DFT results

Within r²SCAN, substitutional Cr on the Cu site (Cr_{Cu}) in cubic tricopper nitride (4.17% Cr-doped) is found to have a lattice constant a of 3.800 angstrom, an avg. dopant–NN distance (2 neighbors) of 1.984 angstrom and a relative change in mean atomic volume of 0.962 %.
A neutral Sn-on-Br antisite (Sn_{Br}) (2-fold site) in tin dibromide (space group P6_3/m) (36 atoms per supercell) was studied in DD-RSH-CAM, where its calculated ε(lowest unoccupied) − ε(highest occupied) equals 1.428 eV, its total spin magnetic moment of the cell equals 1 μB and its maximum site-projected spin moment equals 0.224 μB.
Within LDA (VWN), Pb substituting for Mo in beta-MoGe2 (space group I4/mmm) (1 in 9) is found to have a DOS near E_F (about ±0.4 eV) of 0.335 states/eV per atom.
ordered Si0.375Ge0.625 (space group Cm) was studied in r²SCAN, where its atomic volume equals 21.6 Å³ per atom.
Within HSE, a neutral Pd-on-Y antisite in Y3PtPd2Sn3 (space group P31m) (27-atom cell, from the pure elements) (remark: doubtful: it includes the strain energy of another functional's geometry) is found to have an E_form of 2.71 eV.
BeHgS2 (space group Pmn2_1) was studied in GGA-PBEsol (remark: doubtful), where its ε_∞ (isotropic average) equals 7.548 and its long-wavelength refractive index n_∞ averaged over polarisation directions equals 2.747.
Within r²SCAN+SOC, In5Sn3 (space group P4/mmm) is found to have a DOS near E_F (about ±0.4 eV) of 0.448 states/eV per atom.
Within HISS, the SrZnSb2(1 0 0) surface (space group I4/mmm) (film 6.5 angstroms in thickness) (remark: doubtful: it includes the strain energy of another functional's geometry) is found to have a surface energy of 0.68 J/m^2.
Within r²SCAN, substitutional W on the Pb site (W_{Pb}) in altaite (lead monotelluride) (site fraction 1/16) is found to have a substitutional energy of 4.14 eV.
Substitutional B on the C site (B_{C}) in Ta4NbC4 (space group I4/m) (site fraction 1/16) was studied in HSE (remark: doubtful: it includes the strain energy of another functional's geometry), where its substitutional energy equals 0.19 eV.
ordered WS1.5Te0.5 (space group C2/m) was studied in PET-OMAD-S+D3(BJ) (machine-learned potential), where its lowest ω_opt(Γ) (< 0 if imaginary) equals 22.11 1/cm.
AgAl5Se8 (space group P-42m) was studied in r²SCAN, where its electron band mass equals 0.23 m_0.